First-principles data

| Crystal | Case | Method | Remark | ⁶⁷Zn quadrupole coupling C_Q (eQV_zz/h) [MHz] | Quadrupolar asymmetry |
|---|---|---|---|---|---|
| InGaZnO₄ in the amorphous state | Zn atom (bonded to 4 O; 2.94 Å from the defect) at interstitial H (charge +1; as a hydroxyl; nearest metals Ga at 2.5 Å, Zn at 2.5 Å, Zn at 2.7 Å, Ga at 2.7 Å and Ga at 2.8 Å) | DFT-r2SCAN | such values missed their lab check; a learned potential made the glass; includes a lasting rearrangement of the glass | -20.2 | 0.78 |